Simulation summary

Q: What does DFT-PBE give for Hf substituting for Ta (site 2 of 2) in Ti2NbTa2C5 (space group R3m) (25% Hf)?
A: The cell parameter a is 3.146 Å, the unit cell dimension c is 38.39 Å, the doped-site bond distance d_avg, averaged over the 6 nearest neighbours is 2.279 Å and the volume change per atom is 1.128 %.

Q: What does RPBE give for SiO2 (010) (space group Cc) (13.2 Å film)?
A: The ionization potential (IP) is 6.07 eV.
Experiment gives SiO2 (amorphous) an ionisation energy of 9.4 eV.

Task: estimate the DFT-PBE result for Si substituting for Ga in Li2GaPTe (space group P4/mmm) (25% Si).
Answer: cell parameter a 3.618 Å, unit cell dimension c 7.746 Å, doped-site bond distance d_avg, averaged over the 4 nearest neighbours 2.413 Å and volume change per atom -0.939 %

Q: What does rSCAN give for Na4TeO5 (space group P-1) (remark: doubtful: it includes the strain energy of another functional's geometry)?
A: The enthalpy of formation is -1.71 eV per atom.

Q: What does DFT-r2SCAN give for In5PAs4 (11-20) (space group R3m) (8.6 Å film)?
A: The avg. NN distance rNN is 2.598 Å, the film thickness measured between the outermost atomic centers is 7.067 Å and the shortest interatomic contact is 2.520 Å.

Task: estimate the DFT-PBEsol result for Mg2ZnO3 (space group P21/m).
Answer: cell parameter a 5.174 Å, unit-cell parameter b 2.996 Å and unit cell dimension c 7.329 Å

Task: estimate the DFT-PBEsol result for La2Pt3AuSn2Si2 (space group C2).
Answer: enthalpy of formation -0.80 eV per atom

Task: estimate the PW91 result for TiPdSi2 (010) (space group P21/m) (5.3 Å film).
Answer: work function 4.23 eV

Task: estimate the DFT-PBE result for MnS2 (001) (space group Pa-3) (5.5 Å film).
Answer: work function 4.62 eV

Q: What does DFT-HSE06 give for a slab model of the (11-20) surface of ScYN2 (about 8 Å thick)?
A: The ionization potential (IP) is 3.46 eV.

Task: estimate the DFT-r2SCAN result for a neutral Mn interstitial in MgMnO3 ilmenite (40-atom cell, from the pure elements) (remark: doubtful: it includes the strain energy of another functional's geometry).
Answer: formation energy 0.94 eV

Task: estimate the DFT-PBEsol result for Sn2S3Se (space group Imm2).
Answer: cell parameter a 7.370 Å, unit-cell parameter b 7.475 Å and unit cell dimension c 10.45 Å

Task: estimate the DFT-PBE result for CoPtAuCu (110) (space group Pmm2) (8.9 Å film).
Answer: surface energy γ 1.27 J m⁻²

Q: What does DFT-PBEsol give for a Sb atom occupying a Se lattice site (site 2 of 4) in WSSe (space group P3m1) (1 in 12) (remark: doubtful: the moment doesn't fit the electron count, so bands are partly filled on this k-mesh)?
A: The net spin magnetisation per cell is 0.870 Bohr magnetons and the max. atomic spin moment ms is 0.242 Bohr magnetons.

Task: estimate the DFT (LDA) result for a neutral O-site vacancy (next to 1 Ga and 2 Ge) in Ga2Al2GeO8 (space group C2/m) (26-atom cell, from the pure elements) (remark: doubtful: it includes the strain energy of another functional's geometry).
Answer: formation energy 4.75 eV

Task: estimate the PET-MAD-S 1.6+D3(BJ) (machine-learned potential) result for Si2CN4 (100) (space group Aea2) (13.8 Å film).
Answer: surface energy γ 1.50 J m⁻²